La3AlC (space group Pm-3m) / r2SCAN / formation energy: -0.3 eV atom⁻¹
Sc6Co3In2Ga (space group Cmmm) / LDA (remark: doubtful: it includes the strain energy of another functional's geometry) / formation energy: -0.5 eV atom⁻¹
TiV3C4 (space group Pm-3m) / PET-OMAD-S (machine-learned potential) / formation energy: -0.6 eV atom⁻¹
MgCdHgTe3 (space group P-4m2) / PET-OMAD-S (machine-learned potential) / formation energy: -0.4 eV atom⁻¹
TiNbAs (space group P4/nmm) / MS-PBEl (remark: doubtful: it includes the strain energy of another functional's geometry) / formation energy: -0.7 eV atom⁻¹
CaScB4 (space group P6/mmm) / optB88-vdW / formation energy: -0.6 eV atom⁻¹
In3Ga2As2P3 (space group R3m) / PBEsol / formation energy: -0.2 eV atom⁻¹
Na4CsI5 (space group Immm) / PBEsol / formation energy: -1.4 eV atom⁻¹
Na2YScSe2S2 (space group P2/m) / optPBE-vdW / formation energy: -1.9 eV atom⁻¹
Mg7In (space group Fm-3m) / PBEsol / formation energy: 0.0 eV atom⁻¹
SrMg2Se3 (space group Immm) / r2SCAN / formation energy: -1.7 eV atom⁻¹
CsNaAg2Se2 (space group P-3m1) / r2SCAN / formation energy: -0.8 eV atom⁻¹
BaCaMo2N2 (space group P-4m2) / LDA / formation energy: -0.5 eV atom⁻¹
BeCu2PbSe4 (space group I-42m) / WC (remark: doubtful: it includes the strain energy of another functional's geometry) / formation energy: -0.3 eV atom⁻¹
ordered In0.25Ga0.25Al0.5N (space group Amm2) / r2SCAN / formation energy: -1.0 eV atom⁻¹
FrCs3Br4 (space group Cmmm) / TM (remark: doubtful: it includes the strain energy of another functional's geometry) / formation energy: -1.9 eV atom⁻¹
211 MAX phase Ti2AlC / PET-OMAD-S (machine-learned potential) / formation energy: -0.8 eV atom⁻¹
NbAsS (space group Immm) / r2SCAN / formation energy: -0.8 eV atom⁻¹
dehydroxylated pyrophyllite (Al2Si4O11) (space group P-1) / LDA (remark: doubtful: it includes the strain energy of another functional's geometry) / formation energy: -3.2 eV atom⁻¹
barium hexafluorozirconate (space group Fm-3m) / PET-MAD-S 1.6 (machine-learned potential) / formation energy: -4.1 eV atom⁻¹
ordered Mg0.6Zn0.4Se (space group R-3m) / SOGGA / formation energy: -0.9 eV atom⁻¹
Ga2BP3 (space group Imm2) / HSE06 / formation energy: -0.4 eV atom⁻¹
ZrCuGa5 (space group P4/mmm) / mBEEF / formation energy: -0.3 eV atom⁻¹
ScAlSi (space group P-62m) / optB88-vdW (remark: doubtful: it includes the strain energy of another functional's geometry) / formation energy: -0.5 eV atom⁻¹